DFT results

With PBEsol, we obtain for Ti3FeRh2 in P4/mmm (remark: doubtful) a density of states within about 0.2 eV of the Fermi level of 0.899 states/eV per atom.
With TPSS, we obtain for hexagonal Nb₄InGeN₂ in P6̄m2 a density of states within about 0.2 eV of the Fermi level of 0.472 states/eV per atom.
With PBEsol, we obtain for rock-salt ScSe in Fm-3m (+0.75% biaxial strain in the (110) plane) a density of states within about 0.2 eV of the Fermi level of 0.599 states/eV per atom, a mean Fermi velocity of 6.603 10⁵ m/s, an energy relative to the unstrained cell of 1.139 meV/atom and a mean in-plane stress, positive in tension of 1.189 GPa.
Calculations on cubic FeGa in Pm3̄m with LDA yield a density of states within about 0.2 eV of the Fermi level of 1.147 states/eV per atom, a mean Fermi velocity of 2.919 10⁵ m/s, a spin polarisation near the Fermi level of -66.88 %, a shear modulus (Hill average) of 100.3 GPa, a Young's modulus (Hill average) of 261.1 GPa and an elastic constant C11 of 295.5 GPa.
With LDA, we obtain for cubic ordered Zr₀.₅Ti₀.₅Zn₂ in F4̄3m a density of states within about 0.2 eV of the Fermi level of 0.907 states/eV per atom, a spin polarisation near the Fermi level of -33.36 % and a largest spin moment on one atom of 0.718 μB.
With r²SCAN, we obtain for trigonal LaScPt₂Ge₂ in P3̄m1 a density of states within about 0.2 eV of the Fermi level of 0.325 states/eV per atom, a Drude plasma energy (mean over directions) of 4.115 eV, a Drude plasma energy (in the basal plane) of 4.268 eV, a Drude plasma energy (along c) of 3.793 eV, a resistivity times mean free path, ρλ (mean over directions) of 19.45 10⁻¹⁶ Ω m² and a resistivity times mean free path, ρλ (in the basal plane) of 19.36 10⁻¹⁶ Ω m².
Calculations on tetragonal TiNiSi₄ in P4/mmm ((100)-plane biaxial strain: -0.8%) with LDA yield a density of states within about 0.2 eV of the Fermi level of 0.367 states/eV per atom.
With vdW-DF3-opt2, we obtain for LaNb2Ru3 in P4/mmm (+2.4% biaxial strain in the (100) plane) a density of states within about 0.2 eV of the Fermi level of 0.714 states/eV per atom.
With r2SCAN+rVV10, we obtain for PtPbBiO6 in P312 (-1.2% biaxial strain in the (0001) plane) a density of states within about 0.2 eV of the Fermi level of 0.303 states/eV per atom.
With r2SCAN+rVV10, we obtain for monoclinic VP₄ in C2/c ((100)-plane biaxial strain: -0.8%) a density of states within about 0.2 eV of the Fermi level of 0.440 states/eV per atom.
Calculations on trigonal ZrWS₃Te in P3m1 with rVV10 yield a density of states within about 0.2 eV of the Fermi level of 0.509 states/eV per atom, a shear modulus (Hill average) of 18.76 GPa, a Young's modulus (Hill average) of 48.60 GPa, an elastic constant C11 of 101.4 GPa, an elastic constant C12 of 31.28 GPa and an elastic constant C13 of 16.81 GPa.
Calculations on tetragonal BaSrCu in I4mm with HISS yield a density of states within about 0.2 eV of the Fermi level of 0.933 states/eV per atom and a mean Fermi velocity of 3.925 10⁵ m/s.